r²SCAN molecular dynamics run on clean Al(111) surface after addition of 1.2 F/nm², recoil ejection of F from the surface, outermost F coordinated to 1 Al of the surface, one run after a 6.61 eV kick straight out along the normal, lateral cell area 0.83 nm², 0 K (remark: the fragment may still share charge with the slab where its flight was stopped) finished: normal kinetic energy of the F atom at 6.83 fs = 5.26 eV, normal kinetic energy of the F atom at 14.77 fs = 3.75 eV, normal kinetic energy of the F atom at 22.49 fs = 2.84 eV, normal kinetic energy of the F atom at 33.21 fs = 2.10 eV, normal kinetic energy of the F atom at 45.52 fs = 1.69 eV, normal kinetic energy of the F atom at 56.68 fs = 1.49 eV